DFT results

PbHgCu2S4 (space group I-42m) / PET-MAD-S 1.6 (machine-learned potential) / VRH shear modulus G 20.72 GPa / VRH-averaged elastic modulus E 56.17 GPa / C11 79.83 GPa / C12 56.27 GPa / C13 57.48 GPa / C33 82.43 GPa
In8NiSc2 (space group P4/mmm) / DFT (PBEsol) / N(E) within ~0.4 eV of EF 0.417 states/eV per atom / VRH shear modulus G 31.47 GPa / VRH-averaged elastic modulus E 82.51 GPa / C11 124.0 GPa / C12 39.77 GPa / C13 51.36 GPa
C2CuN2Se2 (space group P2_1/c), using the C2HgN2Se2 cell parameters / r2SCAN+D3(BJ) / N(E) within ~0.4 eV of EF 0.307 states/eV per atom / spin polarisation of the electronic states near the Fermi level -45.07 % / maximum site-projected spin moment 0.332 μ_B
CdGeTeO6 (space group P312) / HSE06+BSE / n(589 nm) with excitonic effects 1.984
Pt2In3 (space group P-3m1) / vdW-DF3-opt2 / N(E) within ~0.2 eV of EF 0.264 states/eV per atom
PdZrGe4 (space group P2/m) / DFT (PBEsol) / cell volume per atom 18.1 Å3/atom
AlGa5N4As2 (space group Cm) / DFT (LDA) / formation energy per atom -0.63 eV/atom
Ni4PtFe2Mn (space group P4/mmm) / DFT (LDA) / cell volume per atom 11.0 Å3/atom
GaCo2Ti (space group Fm-3m) / DFT (r2SCAN) / net magnetic moment μ 0.25 μ_B/atom [observed: saturation moment per atom 0.205 μB (L2_1)]
MnCrFe2 (space group Fm-3m) / DFT (PBEsol) / Debye temperature from elastic constants 511.5 K
Lu2Sr2BaO6 (space group I4/mmm) / hybrid DFT (HSE06) / average electron effective mass 1.10 m_e
Li5HF4 (space group R-3m), (0001) in-plane biaxial strain of +4.5% / DFT (r2SCAN) / cell volume per atom 8.5 Å3/atom
CdI3 (space group C2), (100) in-plane biaxial strain of +1.6% / DFT (PBEsol) (remark: doubtful) / average electron effective mass 0.69 m_e
Mo4Te5S3 (space group Cm) / optB88-vdW / theoretical smallest valence-to-conduction band gap at the same k-point 0.959 eV
SbS2 (space group C2/m) / GW (G₀W₀@r2SCAN) / theoretical smallest valence-to-conduction band gap at the same k-point 1.998 eV
AuLaSe2 (space group Pc) / DFT (r2SCAN) (remark: doubtful: two programs disagree under PBEsol) / lattice constant b 9.376 Å
BiAg5O5 (space group C2/m), (001) in-plane biaxial strain of -0.8% / DFT (r2SCAN) / distance from oxygen to the furthest atom in its first coordination sphere 2.396 Å / out-of-plane strain normal to (001) 1.049 %
L12 Fe3Ga (space group Pm-3m), +2% uniaxial strain along [110] / SCAN / theoretical band gap 0.00 eV
ZrCr4Se8 (space group P-3m1), ferromagnetically ordered / hybrid DFT (HSE06) / net magnetic moment μ 0.91 μ_B/atom
bronze-phase TiO2, ε_[100] = +0.5%, uniaxial / DFT (PBEsol) / theoretical smallest valence-to-conduction band gap at the same k-point 2.950 eV [observed: unstrained TiO2 (anatase, I41/amd): smallest direct gap 3.5 eV]
Cs4Au2PBi (space group Amm2) / DFT (r2SCAN) (remark: doubtful: two programs disagree under PBEsol) / average electron effective mass 0.50 m_e
Al4CuLaGe2 (space group R-3m) / DFT (PBEsol) / bulk elastic modulus 86 GPa
HgCd3SeTe3 (space group P3m1) / PET-OMat-S (machine-learned potential) / cell volume per atom 34.8 Å3/atom
C3H6S (space group P2_1/c), pressure: 1.5 GPa / rVV10 / cell parameter along the c axis 9.750 Å / calculated density 1.391 g cm⁻³ / avg. NN distance rNN 1.154 Å / shortest C–neighbor distance in the first coordination shell 1.097 Å / distance from carbon to the furthest atom in its first coordination sphere 1.107 Å / volume strain εV -10.13 %
Ga4Li3RbH4 (space group Pm) / ωB97X (remark: doubtful) / theoretical band gap 4.29 eV
TaZrK2O6 (space group Fm-3m), (001) in-plane biaxial strain of +0.75% / DFT (LDA) / N(E) within ~0.2 eV of EF 0.506 states/eV per atom / strain energy 2.053 meV/atom / mean biaxial stress (tension positive) 3.203 GPa
Re2Nb2S7Te (space group Pm), ε_[010] = +0.5%, uniaxial / HSE06+D3 / distance from rhenium to the furthest atom in its first coordination sphere 2.661 Å / ⟨ε⊥⟩ -0.070 %
La3MgN (space group Pmmm), under biaxial strain of -3% in the (010) plane, other dimensions fixed / HSE12s / theoretical band gap 0.00 eV
RhHfP (space group Pnma) / PET-OMat-S (machine-learned potential) / VRH shear modulus G 99.03 GPa / VRH-averaged elastic modulus E 256.1 GPa / νH 0.293 / longitudinal wave velocity of the polycrystalline aggregate 5.440 km/s / transverse sound velocity vt of the polycrystalline aggregate 2.944 km/s / Debye temperature from elastic constants 395.5 K
Cd2Zn2Se3Te (space group C2), -0.5% biaxial strain in the (001) plane / B1WC / theoretical band gap 1.61 eV
CuAuCl6 (space group R-3) / DFT (r2SCAN) / theoretical smallest valence-to-conduction band gap at the same k-point 0.236 eV
MnK3O4 (space group I-42m) / DD-RSH-CAM / net magnetic moment μ 0.25 μ_B/atom